orthorhombic Ni₂SnAs in Pmmn, No. 59, (001) surface, 13.0 Å thick layer / r2SCAN / DOS near EF (about ±0.2 eV) 0.569 states/eV per atom
cubic RhSn₂ in Fm-3m, No. 225, (110) surface, 11.2 Å thick layer / HSE06 / calculated energy gap 0.0 eV [experimental value: bulk RhSn2 (C16, I4/mcm): band gap 0 eV (a metal, no gap)]
VPd, (001) surface slab, t ≈ 12 Å, outermost Pd atoms replaced with Co / PBEsol / ⟨dNN⟩ 2.457 angstrom / geometric thickness (center to center of the outermost atoms) 9.515 angstrom / minimum distance d_min from a substitution site to any atom in the rest of the slab 2.381 angstrom
CaRuZn in C2/m, Hf substituting for Ca, 1 in 12 / HISS (remark: doubtful: the cells may differ in a second way, such as a distortion that only some of them made, so their differences needn't come from the stated change) / DOS near EF (about ±0.4 eV) 0.363 states/eV per atom
tetragonal CuAuSn in I4/mmm, No. 139, palladium dopant on a copper site (Pd_Cu), 1-in-10 replacement / r²SCAN+SOC (remark: doubtful: it includes the strain energy of another functional's geometry) / ΔE_sub -0.7 eV
SrLa3MgIn3 in R3m / r2SCAN / mass density 5.690 g/cm^3 / ⟨dNN⟩ 3.365 angstrom / lattice parameter a 5.642 angstrom / lattice parameter c 27.73 angstrom / La–neighbour distance averaged over the 8 closest atoms 3.442 angstrom / Sr–neighbour distance averaged over the 8 closest atoms 3.539 angstrom
hexagonal Zr₃Ti₃CoSe₂ in P-62m, No. 189 / PBEsol / K0 145 GPa
rhombohedral Zr₂AlN in R-3m, No. 166, (11-20) surface, 4.8 Å thick layer / optB88-vdW / DOS near EF (about ±0.2 eV) 0.486 states/eV per atom